## Ru2B3 (10-13) (space group P6_3/mmc)
r2SCAN meta-GGA results
surface energy: 2.88 J/m^2

## Pd2CoSi (110) (space group Pnma)
r2SCAN meta-GGA results
surface energy: 1.50 J/m^2

## Mn6O6TeF6 (space group R-3), (10-11) surface
r2SCAN meta-GGA results
surface energy: 0.65 J/m^2

## CuAl2PN4 (space group I-42m), (103) surface
r2SCAN meta-GGA results
surface energy: 2.44 J/m^2

## SrAg2Se2 (001) (space group I4_1/amd)
r2SCAN meta-GGA results
surface energy: 0.38 J/m^2

## Mg3VCoNi (space group F-43m), (331) surface
r2SCAN meta-GGA results
surface energy: 1.61 J/m^2

## ordered K0.75Li0.25Ge (011) (space group Pnma)
r2SCAN meta-GGA results
surface energy: 0.36 J/m^2

## VAs (111) (space group P6_3/mmc)
r²SCAN+rVV10 results
surface energy: 1.59 J/m^2

## LiCa4B3N6 (100) (space group Im-3m)
r2SCAN meta-GGA results
surface energy: 1.33 J/m^2

## LiAl2H7 (311) (space group C2/c)
r2SCAN meta-GGA results
surface energy: 0.54 J/m^2

## Ba6Bi2O11 (1-20) (space group P1)
r2SCAN meta-GGA results
surface energy: 0.80 J/m^2

## MnIrBe2 (331) (space group Fm-3m)
r2SCAN meta-GGA results
surface energy: 2.39 J/m^2

## Tl3In2O5(OH)5 (010) (space group Pmn2_1)
r²SCAN+rVV10 results
surface energy: 0.88 J/m^2

## TaMnAl (space group Imma), (112) surface
r2SCAN meta-GGA results
surface energy: 2.39 J/m^2

## ThVO4 (100) (space group I4_1/amd)
r2SCAN meta-GGA results
surface energy: 0.70 J/m^2

## Fe4Co3Ni (110) (space group P4/mmm)
r2SCAN meta-GGA results
surface energy: 2.42 J/m^2

## Fe2NiCu (111) (space group P4/mmm)
r2SCAN meta-GGA results
surface energy: 2.18 J/m^2

## La2Re3O9 (11-23) (space group P6_3/m)
r2SCAN meta-GGA results
remark: perhaps lowered by a distortion
surface energy: 1.33 J/m^2

## Mo3Co4ZnGe4 (111) (space group I-42m), no spin
r²SCAN+rVV10 results
remark: may be polar
surface energy: 2.68 J/m^2

## ZrMoN2 (011) (space group Pnma)
r2SCAN meta-GGA results
surface energy: 2.14 J/m^2

## Mn2CuZn (001) (space group P4mm)
r2SCAN meta-GGA results
surface energy: 1.69 J/m^2

## tetragonal LiYO2 (101) (space group I4_1/amd)
r2SCAN meta-GGA results
surface energy: 0.90 J/m^2

## HgSiSF6 (100) (space group P-1)
r2SCAN meta-GGA results
surface energy: 0.09 J/m^2

## W4Si3 (310) (space group I-43d)
r2SCAN meta-GGA results
surface energy: 2.06 J/m^2